Simulation summary

When hexagonal ThCu<sub>2</sub> in P6/mmm is calculated with r2SCAN, the reflectance (450 nm) is 42 %, the reflectance (550 nm) is 72 %, the reflectance (633 nm) is 73 % and the reflectance (650 nm) is 74 %.
We ran r2SCAN+rVV10 on C18H22N4O6 in P-1 and found that its hole mass (along [1−10]) is 12 m_e.
We ran r2SCAN on orthorhombic Sr<sub>2</sub>Mg<sub>5</sub>Ga<sub>3</sub> in Cmc2<sub>1</sub> and found that its mean Bader charge (Sr) is 1.25 e, its mean Bader charge (Mg) is 1.17 e and its mean Bader charge (Ga) is -2.78 e.
When orthorhombic SnIrO<sub>4</sub> in Cmmm is calculated with r2SCAN, the bulk over shear modulus is 2.63, the longitudinal sound speed is 6.26 km/s, the transverse sound speed is 3.14 km/s, the mean sound speed is 3.52 km/s, the Debye temperature is 465 K and the minimum lattice thermal conductivity is 1.4 W/(m K).
When triclinic C<sub>9</sub>H<sub>10</sub>ClNO<sub>2</sub> in P-1 is calculated with r2SCAN+rVV10 shifted to the HSE06 gap, the refractive index at long wavelengths is 1.84, the electronic permittivity is 3.39, the refractive index at 589 nm is 1.92, the birefringence at long wavelengths is 0.478, the birefringence at 589 nm is 0.566 and the Abbe number is 11.
We ran r2SCAN on Tl3Cd2SbO6 in C2/m and found that its electron mass (at 12° from a) is 0.17 m_e, its electron mass (at 12° from the normal to the ab plane) is 0.34 m_e and its electron mass (along b) is 0.45 m_e.
When orthorhombic Ba<sub>3</sub>MgGe<sub>2</sub> in Ibam is calculated with r2SCAN, the calculated least direct gap is 0.27 eV.
We ran r2SCAN+rVV10 on CrTiSe4 in P2/m and found that its net moment is 0.41 μB per atom.
We ran r2SCAN+U+rVV10 on cubic Fr<sub>2</sub>NaVCl<sub>6</sub> in Fm-3m and found that its energy of formation is -1.99 eV per atom.
When triclinic C<sub>6</sub>H<sub>12</sub>FeN<sub>8</sub>O<sub>8</sub> in P-1 is calculated with r2SCAN+rVV10, the electron mass (along b) is 0.69 m_e and the electron mass (at 6° from the normal to the ab plane) is 5.8 m_e.
We ran r2SCAN on cubic RhIrZnIn in F-43m and found that its interband ε2 (0.5 eV) is 15, its interband ε2 (0.75 eV) is 14, its interband ε2 (1 eV) is 16, its interband ε2 (1.25 eV) is 18, its interband ε2 (1.5 eV) is 18 and its interband ε2 (2 eV) is 17.
We ran r2SCAN on Li6CrH8 in Fm-3m and found that its nearest neighbours (Cr–H) is 1.82 Å and its nearest neighbours (Li–H) is 2.02 Å.
We ran r2SCAN on orthorhombic CaAuGa<sub>2</sub>Al in Imm2 and found that its electrons per atom (filled shells, Au 5d) is 9.6, its band centre from the Fermi level (filled shells, Au 5d) is -5.41 eV, its electrons per atom (filled shells, Ga 4s) is 1.1, its band centre from the Fermi level (filled shells, Ga 4s) is -6.62 eV, its electrons per atom (filled shells, Ga 4p) is 2.5 and its band centre from the Fermi level (filled shells, Ga 4p) is -3.21 eV.
When orthorhombic potassium pentazolate in Pnma is calculated with r2SCAN, the electrons per atom (filled shells, K 3p) is 6.0, the band centre from the valence band top (filled shells, K 3p) is -10.42 eV, the electrons per atom (filled shells, N 2p) is 3.3 and the band centre from the valence band top (filled shells, N 2p) is -2.79 eV.
When monoclinic Zr<sub>6</sub>C<sub>5</sub>O in C2/m is calculated with r2SCAN, the states at the Fermi level is 0.21 per eV per atom.
When orthorhombic LaMg<sub>2</sub>TaN<sub>4</sub> in Pmn2<sub>1</sub> is calculated with r2SCAN shifted to the HSE06 gap, the refractive index at 589 nm (along a) is 2.44, the refractive index at 589 nm (along b) is 2.36 and the refractive index at 589 nm (along c) is 2.38.
We ran r2SCAN with spin–orbit coupling on tetragonal ordered MgSe<sub>0.5</sub>S<sub>0.5</sub> in I-42d and found that its valence split off energy is 0.26 eV, its valence spin splitting is 0.00 meV and its conduction spin splitting is 0.00 meV.
We ran r2SCAN on tetragonal HfV<sub>2</sub> in I4/mmm and found that its energy of formation is 0.01 eV per atom.
We ran r2SCAN on orthorhombic Ca<sub>2</sub>NiRhGa in Imm2 and found that its quadrupole coupling size (Ga) is 47.9 MHz and its highest NQR line (Ga) is 24.4 MHz.
When Sr4Ca3Zn2 in C2/m is calculated with r2SCAN, the nearest neighbours (Ca–Zn) is 3.06 Å and the nearest neighbours (Sr–Zn) is 3.27 Å.
We ran r2SCAN+rVV10 on monoclinic NaTl<sub>2</sub>PaSe<sub>4</sub> in P2/m and found that its electron density of states mass is 5.8 m_e, its effective density of conduction states at 300 K is 3.5e+20 per cm³, its distance to the next conduction band is 0.07 eV, its hole mass is 0.73 m_e, its hole density of states mass is 0.96 m_e and its effective density of valence states at 300 K is 2.3e+19 per cm³.
We ran r2SCAN on tetragonal Pd<sub>2</sub>CuAl in I4/mmm and found that its quadrupole coupling size (Cu) is 9.80 MHz, its highest NQR line (Cu) is 4.90 MHz, its field gradient Vzz (Al) is -0.77 ×10²¹ V/m², its field gradient's asymmetry (Al) is 0.00, its quadrupole coupling size (Al) is 2.72 MHz and its highest NQR line (Al) is 0.816 MHz.
When Na2NiS2 in Cmc21 is calculated with r2SCAN, the electron mass (along a) is 0.36 m_e, the electron mass (along c) is 2.1 m_e and the electron mass (along b) is 7.9 m_e.
When cubic NpSi<sub>3</sub> in Pm-3m is calculated with r2SCAN, the states at Fermi level with spin-orbit coupling is 0.55 per eV per atom.
When triclinic BiFeOTe<sub>2</sub> in P1 is calculated with r2SCAN, the electrons per atom (filled shells, O 2p) is 4.9, the band centre from the Fermi level (filled shells, O 2p) is -4.65 eV, the electrons per atom (filled shells, Te 5s) is 1.9, the band centre from the Fermi level (filled shells, Te 5s) is -11.19 eV, the electrons per atom (filled shells, Te 5p) is 4.4 and the band centre from the Fermi level (filled shells, Te 5p) is -2.70 eV.
When tetragonal CrMoO<sub>4</sub>F in P4/nmm is calculated with r2SCAN+U, the Neel temperature is 39 K, the mean field temperature is 68 K, the Curie Weiss temperature is -87 K, the magnon bandwidth is 13 meV and the fastest magnon speed is 6.3 km/s.
When tetragonal SmAlGe in I4<sub>1</sub>md is calculated with r2SCAN, the elastic constant (C11) is 137 GPa, the elastic constant (C12) is 49.3 GPa, the elastic constant (C13) is 54.1 GPa, the elastic constant (C33) is 188 GPa, the elastic constant (C44) is 61.7 GPa and the elastic constant (C66) is 71.5 GPa.
We ran r2SCAN on orthorhombic NaInSiS<sub>4</sub> in Cmcm and found that its r2SCAN gap without the coupling is 1.93 eV.
When tetragonal Sr<sub>2</sub>Pt<sub>3</sub>Al<sub>4</sub>Ge in P-4m2 is calculated with r2SCAN, the colour CIELAB (L*) is 86, the colour CIELAB (a*) is -4, the colour CIELAB (b*) is 9 and the colour CIELAB (C*) is 10.
When Cm2SiI2 in P-3m1 is calculated with r2SCAN+rVV10, the net moment is 14 μB per formula unit, the magnetisation is 0.97 T and the spin polarisation at Fermi level is 100 %.
We ran r2SCAN+U shifted to the HSE06 gap on orthorhombic FrMnVF<sub>6</sub> in Imma and found that its refractive index at 589 nm (along a) is 1.55, its refractive index at 589 nm (along b) is 1.52 and its refractive index at 589 nm (along c) is 1.56.
When orthorhombic Ru<sub>3</sub>CuAl<sub>4</sub> in Pmmm is calculated with r2SCAN, the unscreened plasma energy of free electrons is 4.88 eV, the least unscreened plasma energy over polarisations is 4.18 eV, the lowest plasmon is 21.68 eV, the sunlight absorbed by an opaque piece is 46 %, the daylight through a 10 nm film is 27 % and the width of hyperbolic range is 0.00 eV.